Calculated properties

Compound & Symmetry & Theory & Volume [Å^3/atom] \\
\hline
SrSbSeF & P21/m & r2SCAN+rVV10 & 23.9 \\
rubidium silver gold selenide (RbAgAu$_{2}$Se$_{2}$) & C2/m & r2SCAN+rVV10 & 28.1 \\